Simulation summary

formula & symmetry & functional & density of states within about 0.2 eV of the Fermi level [states/eV per atom] \\
\hline
AuPd$_2$InSn$_2$ & #164 & DFT-HSE06 & 0.337 \\